DFT results

At the harmonic transition-state theory on r2SCAN+rVV10//rev-vdW-DF2 level, the reaction Ru(tmm)(CO)3* + O* → Ru(CH2C(CH)CH2)(CO)3* + OH* on Ru(0001) precovered with 5.0 O per nm² (1.59 nm² cell, tmm: trimethylenemethane) (remark: the same calculation in rev-vdW-DF2 missed its lab check on clean surfaces' barriers; may be too fast, as any rise to the separated fragments isn't counted) shows a log10 of the forward rate coefficient in s⁻¹ per surface site at 200 °C, for unit coverages of the reactants of -2.8, a log10 of the forward rate coefficient in s⁻¹ per surface site at 300 °C, for unit coverages of the reactants of -0.1 and a log10 of the forward rate coefficient in s⁻¹ per surface site at 400 °C, for unit coverages of the reactants of 1.8.
According to B2GP-PLYP-D3(BJ)//ωB97X-D3(BJ), electron-impact dissociative attachment of FeCl(CO)3 gas forming Fe(CO)3 and Cl⁻ (remark: not checked against measurements; a ground state's spin is unsure; spin-contaminated) has a 0 K thermochemical threshold energy of 0.04 eV.
According to scalar-relativistic r2SCAN, an isolated system of one neutral gallium atom and one neutral selenium atom (lowest electronic state found, unrestricted calculation) has a difference between the numbers of majority- and minority-spin electrons at 0.25 Å of 1, a difference between the numbers of majority- and minority-spin electrons at 0.3 Å of 1, a difference between the numbers of majority- and minority-spin electrons at 0.35 Å of 1, a difference between the numbers of majority- and minority-spin electrons at 0.4 Å of 1, a difference between the numbers of majority- and minority-spin electrons at 0.45 Å of 3 and a difference between the numbers of majority- and minority-spin electrons at 0.5 Å of 1.
At the DD-PBE0 on HSE06 geometries level, the vacancy–C complex (VO–CN) in sinoite (Si2N2O) (charge 0, spin 1/2, about C1 symmetry, nucleus: Si with 1 O at 1.63 Å, 2 N at 1.72 to 1.73 Å and 1 C at 1.81 Å, 1.81 Å from the atom with the most spin) shows a spin density integrated over the atom's Voronoi cell of 0.018 electrons.
At the LAK on r2SCAN geometries level, an O atom (bonded to 3 Ga; 2.54 Å from the defect) at an O vacancy holding one H (charge -1; as H on metal; the missing O was bonded to 3 Ga; nearest metals Ga at 1.3 Å, Ga at 1.8 Å, Ga at 2.5 Å, Ga at 3.0 Å and Ga at 3.1 Å) in Ga2O3 in the amorphous state (remark: such values missed their lab check; a learned potential made the glass; metals trap two of the electrons, and in HSE06 such forms are almost never as stable as charge +1) shows a ¹⁷O quadrupolar coupling constant C_Q of 6.21 MHz.
According to r²SCAN, Rh2P in Fm-3m (remark: not checked against measurements) has a ρ₀λ product (constant mean free path approximation) of 9.59 ×10⁻¹⁶ Ω m².
According to r²SCAN, an O atom (bonded to 2 Ga and 1 Zn; 3.04 Å from the defect) at an O vacancy holding two H (charge +2; as one H on metal and a hydroxyl; the missing O was bonded to 3 In and 1 Zn; nearest metals In at 2.0 Å, In at 2.3 Å, In at 2.4 Å, Zn at 2.4 Å and Zn at 3.0 Å) in InGaZnO4 in the amorphous state (remark: not checked against measurements; a learned potential made the glass; without the cell's charged background, about 0.2 eV higher per unit of positive charge; with the core hole its sign may differ) has an initial-state contribution to the O 1s binding energy shift from the average over O atoms in the defect-free film of 0.01 eV and an initial-state O 1s core-level binding energy shift relative to the same atom in the defect-free structure of 0.16 eV.
According to HSE06 ΔSCF on r2SCAN+rVV10 geometries, an O atom (bonded to C and Al; accepting 2 H bonds from N) of intact adsorbed AlMe2(OiPr) on a-Si3N4 with 4.3 NH2 sites and 4.3 NH sites per nm² of surface (adsorbate coverage of 0.86 per nm²) (remark: its lab check passed, but had no case like this; one small patch, and a learned potential made the glass; the surface is metastable, as it has a lower form) has an O 1s BE (vs. E_vac of the adsorbate-free surface, one-point calibration to experiment) of 534.65 eV.